DFT results

PBE gives a sheet of MoSTe (remark: doubtful) an E_vac − E_VBM of 4.39 eV.

r²SCAN predicts that TlCo3N [#221] (spins ferromagnetic) has an enthalpy of formation of 0.21 eV atom⁻¹.

PET-OMat-S (machine-learned potential) gives PbGeAs2 [#160] (remark: doubtful: it includes the strain energy of another functional's geometry) an enthalpy of formation of 0.08 eV atom⁻¹.

PBEsol predicts that ordered HfS0.4Se1.6 [#164] (+1.5% biaxial strain in the (0001) plane) has a theoretical smallest direct gap of 1.131 eV.

PBE+D3(BJ) predicts that Zn6MgO7 [#44] (+3% biaxial strain in the (001) plane) has an electron band mass of 0.17 m₀.

PBE+U gives W2MnAgO8 [#15] a magnetization M of 0.33 μ_B/atom.

PBEsol predicts that Ta3HfSi4 [#6] has a near-Fermi-level density of states (DOS, window half-width ≈ 0.4 eV) of 0.474 states/eV per atom.

PBE predicts that a sheet of CrTa3Se8 has a near-Fermi-level density of states (DOS, window half-width ≈ 0.2 eV) of 0.293 states/eV per atom and a spin polarization near the Fermi level of -36.96 %.